Computed values

crystal, symmetry, method, result, experimental value
Cs2CdTe2, #72, HSE06, calculated least direct gap 2.87 eV; calculated band gap with spin-orbit coupling 2.60 eV; calculated least direct gap with spin-orbit coupling 2.60 eV, -
Nb2PdSn, #71, r2SCAN, plasma frequency 5.21 eV; rms Fermi velocity 5.01 ×10⁵ m/s; resistivity times mean free path 10.1 ×10⁻¹⁶ Ω m²; lowest plasma frequency 3.43 eV; highest plasma frequency 6.08 eV; resistivity times mean free path along best axis 7.51 ×10⁻¹⁶ Ω m², -
La3Co2Ge7, #65, r2SCAN, "electrons per atom (filled shells, Ge 4s) 1.4; band centre from the Fermi level (filled shells, Ge 4s) -8.40 eV; electrons per atom (filled shells, Ge 4p) 2.7; band centre from the Fermi level (filled shells, Ge 4p) -2.85 eV", -
Ca2NbIr4Ge3, P-4m2, r2SCAN, bulk modulus 147 GPa, -
Rb3NdAc2S6, #12, r2SCAN+rVV10, mean Bader charge (Rb) 0.80 e; mean Bader charge (Nd) 1.97 e; mean Bader charge (Ac) 2.06 e; mean Bader charge (S) -1.42 e, -
L10 MnPd, P4/mmm, r2SCAN, largest spin moment within a sphere 4.12 μB, "MnPd (CuAuI type, P4/mmm): ordered moment 4.4 μB (for Mn, 298 K, neutron diffraction)"
LiSr2TcH6, #164, r2SCAN, electron density of states mass 4.1 m_e; effective density of conduction states at 300 K 2.1e+20 per cm³; distance to the next conduction band 0.00 eV; hole mass 10 m_e; hole density of states mass 17 m_e; effective density of valence states at 300 K 1.7e+21 per cm³, -
Ta4AuC2S, #187, r2SCAN, volume 14.2 Å³/atom, -
PaCo2Ni, #123, r2SCAN, magnetisation 0.14 T; spin polarisation at Fermi level -83 %, -
La2NbRh4As3, #115, r2SCAN, mean interband ε2 from 800 to 2500 nm 23, -
RbAg2MnBr8, #2, r2SCAN+U+rVV10, volume 29.5 Å³/atom, -
In2NpBr8, #12, r2SCAN+rVV10, effective density of valence states at 300 K 1e+20 per cm³; distance to the next valence band of its spin 0.01 eV; distance to the valence top of the other spin 0.11 eV, -